First-principles data

Au3CuNi2Pt6Rh4 in P1
functional: HISS
electronic DOS in a window of about ±0.4 eV centered on the Fermi energy: 0.355 states/eV per atom
spin polarisation of the electronic states near the Fermi level: -39.60 %
largest on-site spin moment: 1.392 Bohr magnetons

Zn6Mn in Cmmm
functional: WC
electronic DOS in a window of about ±0.4 eV centered on the Fermi energy: 0.485 states/eV per atom
spin polarisation of the electronic states near the Fermi level: -31.99 %
largest on-site spin moment: 2.659 Bohr magnetons